Calculated properties

r2SCAN predicts that tetragonal Y₃Zn₂Ga [P4/mmm] has a unit-cell edge length a of 3.558 Å, a unit-cell edge length c of 10.75 Å, a density of 5.703 g cm⁻³ and an average nearest-neighbor distance ⟨dNN⟩ of 3.080 Å.